## Co3Fe (space group Cmmm), biaxially strained by +2.4% in the (001) plane
MEAM (force field) results
ΔE vs. the undeformed cell: 14.15 meV per atom
mean in-plane stress (negative in compression): 8.838 GPa

## Zr3GeSn2 (space group Cm)
PBE results
density of states within about 0.2 eV of the Fermi energy: 0.421 states/eV per atom

## AlAs2Bi2Ga3 (space group Cm)
PBE+D4 results
cell volume per atom: 27.3 Å^3/atom

## Mg6SeTe5 (space group Cmmm), biaxially strained by +2.4% in the (001) plane
HSE06@PBE results
theoretical electronic band gap: 1.06 eV